DFT results

PtSnS in Pca2_1 was studied in r²SCAN, where its net magnetic moment μ equals 0.00 μB per atom.

Within r²SCAN+U, RaBaNi2O6 in P-6m2 is found to have a ΔEf of -1.84 eV/atom.